formula  space group  method  formation energy [eV per atom]
monoclinic ordered HfSe1.5S1.5  Pm  optB88-vdW  -1.1
tetragonal Bi2OSe2  P4/nmm  r2SCAN+D4  -0.7
tetragonal Zn3BeO4  I-42m  r²SCAN  -1.9
Ca16AuSi7O32  Cm  HSEsol  -3.0
cubic Sc3Ir4Ga8  Fm-3m  r²SCAN  -0.7
monoclinic InVO4  C2/m  HSE  -2.1
hexagonal Dy4S3Br  P63/mmc  r²SCAN  -2.0
orthorhombic BeSiN2  Pna21  r2SCAN+rVV10  -1.5